[PBEsol] tetragonal MgBeGe2Sb4 [I-4, #82] (remark: without LO-TO splitting): maximum zone-center phonon frequency (no LO-TO splitting) = 449 cm^-1